DFT results

monoclinic Pt7CuBa4 in P2/m, no. 10, dopants far apart by HSE06 hybrid DFT -> average DOS within approximately ±0.4 eV of the Fermi level 0.363 states/eV per atom
triclinic ordered SnS1.5Te0.5 in P1, no. 1, point defect Cl(Te) (site 1 of 2), on 1 of 4 sublattice sites by DFT-LDA -> average DOS within approximately ±0.4 eV of the Fermi level 0.211 states/eV per atom